Computed values

HSE06 hybrid DFT gives TaWCo₃ [Cc] (remark: doubtful: it includes the strain energy of another functional's geometry) a formation energy from the elements of 0.40 eV/atom.

SevenNet-l3i5 (machine-learned potential) predicts that Cs₂YScO₄ [P3̄m1] has a formation energy from the elements of -2.55 eV/atom.

DFT-LDA predicts that ordered K₀.₅Li₀.₅Sn₂Br₅ [I422] (remark: doubtful: it includes the strain energy of another functional's geometry) has a formation energy from the elements of -1.20 eV/atom.

r2SCAN meta-GGA gives Mg4Zn3O7 [R3m] a formation energy from the elements of -2.40 eV/atom.

OFR2 gives ordered Hf₀.₅Ti₀.₅TaSeTe₃ [P1] (remark: doubtful: it includes the strain energy of another functional's geometry) a formation energy from the elements of -0.71 eV/atom.

GGA-PBEsol predicts that ZrGe₂O₆ [P3̄1m] has a formation energy from the elements of -2.35 eV/atom.

GGA-PBEsol predicts that Sc₃CuO [Cmcm] has a formation energy from the elements of -1.39 eV/atom.

TPSS predicts that Ca₃Y [P4/nmm] (remark: doubtful: it includes the strain energy of another functional's geometry) has a formation energy from the elements of 0.04 eV/atom.

WC gives Ti₂Ni₇ [Fmmm] (remark: doubtful: it includes the strain energy of another functional's geometry) a formation energy from the elements of -0.35 eV/atom.

PET-MAD-S 1.6 (machine-learned potential) gives ordered Fr₂PdSb₀.₂₅P₀.₇₅ [Imm2] a formation energy from the elements of -0.45 eV/atom.

GGA-PBEsol gives La₄NbZrO₁₀ [Amm2] a formation energy from the elements of -3.30 eV/atom.

r2SCAN meta-GGA predicts that Sr₃HfTiO₇ [I4mm] has a formation energy from the elements of -3.51 eV/atom.

WC predicts that Sn₃SSeTe [Cm] (remark: doubtful) has a formation energy from the elements of -0.45 eV/atom.

SevenNet-l3i5 (machine-learned potential) predicts that ZrTiPt2Si2 [P-4m2] has a formation energy from the elements of -0.98 eV/atom.

rVV10 gives C₄H₈N₃O₄P [P1] a formation energy from the elements of -0.71 eV/atom.

rev-vdW-DF2 predicts that Nb₂WS₂Se₄ [P3m1] has a formation energy from the elements of -0.85 eV/atom.